Calculated properties

According to r²SCAN, R-phase FeBiO3 has a magnetic moment of 0.00 μB/atom. As measured, FeBiO3 (perovskite) has a saturation moment per atom of 0.01 μB (in a saturating field, 5 K, weak ferromagnetism of canted antiferromagnet, epitaxial film, SQUID magnetometry).

According to HSE06, MgPb2F6 (P42/mnm) has a magnetic moment of 0.00 μB/atom.

According to r²SCAN, Li2MnF6 (P-3m1) (remark: the magnetic order is undecided) has a magnetic moment of 0.33 μB/atom.

At the r2SCAN+U level, Al3NiO6 (P1) (remark: the magnetic order is undecided) shows a magnetic moment of 0.10 μB/atom.

According to r2SCAN+U, Mn3NiO5 (Cmcm) has a magnetic moment of 0.00 μB/atom.

At the r2SCAN+rVV10 level, Bi7O6S2F5 (Cm) shows a magnetic moment of 0.00 μB/atom.

According to r2SCAN+U, V2Ag3F14 (P-1) (remark: the magnetic order is undecided) has a magnetic moment of 0.05 μB/atom.

According to r2SCAN+rVV10, GaRh2CaSi (I4mm) has a magnetic moment of 0.00 μB/atom.

At the PBE level, ScLaCaO4 (Cmc21) shows a magnetic moment of 0.00 μB/atom.

According to r2SCAN+rVV10, K2NiP2 (Cmcm) has a magnetic moment of 0.00 μB/atom.

At the PBE level, VTi2B6 (P6/mmm) shows a magnetic moment of 0.00 μB/atom.

According to r2SCAN+rVV10, TlV3O12Se2 (P63) has a magnetic moment of 0.00 μB/atom.